{"compound": "tetragonal Ga3As2P(100) surface", "space_group": "I-4m2, tetragonal", "system": "10.0 Å slab", "method": "r2SCAN+rVV10", "γ_surf [J m-2]": 0.9}
{"compound": "RuIr3O8", "space_group": "Cmmm", "system": "(100) surface, 9.5 Å film", "method": "GGA-PBEsol", "γ_surf [J m-2]": 1.6}